First-principles data

- AgZn<sub>5</sub> (space group Cmmm, no. 65): WC electronic DOS in a window of about ±0.2 eV centered on the Fermi energy 0.285 states/eV per atom
- Hf<sub>3</sub>Rh<sub>2</sub>AuAl<sub>3</sub> (space group P-62m, no. 189): DFT-HSE06 electronic DOS in a window of about ±0.2 eV centered on the Fermi energy 0.136 states/eV per atom
- ZrSnSe4 (space group Imm2): r2SCAN+rVV10 cell length a 3.804 Å, b lattice parameter 5.617 Å, c 14.92 Å, crystallographic density D<sub>x</sub> 5.478 g cm⁻³, mean nearest-neighbour (NN) spacing 2.594 Å
- Fe<sub>4</sub>CoPd<sub>2</sub>Ni (space group I4/mmm, no. 139): DFT-PBEsol minimum optical phonon frequency ω<sub>min</sub> at the Γ point (imaginary modes negative) 88.28 cm⁻¹
- Ta<sub>3</sub>Ti<sub>2</sub>W<sub>3</sub> (space group Immm, no. 71), -1.6% [001] uniaxial strain: DFT-HSE06 theoretical VBM–CBM gap 0.0 eV
- Co<sub>3</sub>PtCu<sub>4</sub> (space group P2/m, no. 10), (001) biaxial strain, ε = +1.6%: DFT-PBEsol average volume per atom 12 Å^3/atom
- SrCu<sub>4</sub>Sn<sub>2</sub> (space group I4/mcm, no. 140), (001) biaxial strain, ε = -1.2%: DFT-HSE06 theoretical VBM–CBM gap 0.0 eV
- MgCuZn2Se4 (space group I-42m), +2% uniaxial strain along [100], other dimensions held: PBEsol+DMFT theoretical VBM–CBM gap 0.0 eV
- C<sub>10</sub>H<sub>8</sub>P<sub>3</sub>O<sub>6</sub>V (space group C2, no. 5): r2SCAN+D3(BJ)-ATM theoretical direct band gap 0.746 eV
- WMo<sub>3</sub>S<sub>6</sub>Se<sub>2</sub> (space group Imm2, no. 44), [001]–[100] shear strain: +3.6%: rev-vdW-DF2 directional harmonic mean hole mass ⟨1/m<sub>h</sub>*⟩⁻¹ 0.814 m_e, E<sub>strain</sub> 6.141 meV/atom, tangential stress 2.942 GPa
- TaMn<sub>2</sub>Ga (space group Fm-3m, no. 225): MACE-MPA-0 (machine-learned potential) average volume per atom 14 Å^3/atom
- PaAsSe (space group P4/nmm, no. 129): AM05 electronic DOS in a window of about ±0.2 eV centered on the Fermi energy 1.579 states/eV per atom, largest atomic spin magnetic moment 0.015 Bohr magnetons